DFT results

Compound & Symmetry & System & Method & Remark & Substitution energy [eV] \\
\hline
lithium niobate-type TiMgO3 & - & point defect Ge_Mg, 1-in-8 replacement & GGA-PBEsol & - & 4.41 \\
stannite ZnCu2SiTe4 & I-42m & point defect Fe_Si, 1-in-4 replacement & r2SCAN+rVV10 & - & 0.44 \\
tetragonal Al2CuCoRh2Ti2 & P-4m2 & point defect Ge_Al, 1-in-8 replacement & SevenNet-0 (machine-learned potential) & - & 0.70 \\
C14 Laves phase Cr2Ti & - & point defect Pt_Cr (6-fold site), 1-in-24 replacement & HSE06 hybrid DFT & - & -2.56 \\
tetragonal Sc4AsS4 & I4/m & point defect Ga_As, 1-in-4 replacement & HSE06 hybrid DFT & - & 2.54 \\
cubic NiCu3Te4 & P-43m & point defect Br_Te, 1-in-16 replacement & AM05 & doubtful: it includes the strain energy of another functional's geometry & -0.65 \\
tetradymite-type Bi2Te2Se & R-3m & point defect I_Te, 1-in-14 replacement & DFT-LDA & - & -0.22 \\
Mg3Ru3Ga2B & P31m & In substituting for Ga, 1 in 6 & r2SCAN meta-GGA & - & 1.00 \\
La5Pb3S & P63/mcm & Bi substituting for Pb, 1 in 12 & GGA-PBEsol & - & -0.78 \\
orthorhombic Ag4Ba2SbAs3 & C222 & point defect Sn_As (5-fold site), 1-in-9 replacement & GGA-PBEsol & - & 0.58 \\
tetragonal ZnK3F6 & I4/m & point defect Cs_K (8-fold site), 1-in-9 replacement & r2SCAN+D3(BJ)-ATM+SOC & - & 0.00 \\
hexagonal In2NiIrMg4 & P-6m2 & point defect Ag_Mg (next to 3 In, 3 Ir, 4 Mg and 1 Ni), 1-in-16 replacement & r2SCAN meta-GGA & - & 0.33 \\
monoclinic Ir3Y5 & Cc & point defect Lu_Y (5-fold site), 1-in-20 replacement & r2SCAN meta-GGA & - & -0.11 \\
trigonal In2AgNiPd & P3m1 & point defect Au_Pd (next to 6 Ag, 2 In and 3 Ni), 1-in-6 replacement & BEEF-vdW & doubtful: it includes the strain energy of another functional's geometry & 0.24 \\
tetragonal Al2Ga2La & I4/mmm & point defect Sr_La, 1-in-9 replacement & r2SCAN meta-GGA & - & 0.68 \\
Hf3Ti2Se9Te & P3m1 & V substituting for Hf (site 1 of 3), 1 in 9 & rVV10 & - & 2.24 \\
monoclinic SnHf3O8 & P2 & point defect Ta_Hf (site 1 of 3), 1-in-6 replacement & AM05 & doubtful: it includes the strain energy of another functional's geometry & 2.57 \\
tetragonal Al3Mo4 & I4/mmm & point defect Ga_Al (next to 8 Al and 6 Mo), 1-in-15 replacement & GGA-PBEsol & - & 0.19 \\
monoclinic InTi4N & P2_1/m & point defect Cd_In, 1-in-4 replacement & BEEF-vdW & doubtful: it includes the strain energy of another functional's geometry & 0.49 \\
orthorhombic CaBaGe & Pnma & point defect Na_Ca, 1-in-8 replacement & DFT-LDA & doubtful: it includes the strain energy of another functional's geometry & 1.10 \\
rhombohedral MoW4S10 & R3m & point defect P_S (site 5 of 10), 1-in-30 replacement & HSE06+D3(BJ) & - & 2.00 \\
VIr3 & Pm-3m & In substituting for V, 1 in 8 & r2SCAN+SOC & - & 1.85 \\
Pb3CdS2Te2 & Pm & Ag substituting for Cd, 1 in 4 & r2SCAN meta-GGA & doubtful & 1.21 \\
TiHf2Se2Te4 & - & point defect Bi_Te (next to 3 Hf) in a sheet, 1-in-12 replacement & r2SCAN+D3(BJ)-ATM & - & 1.90 \\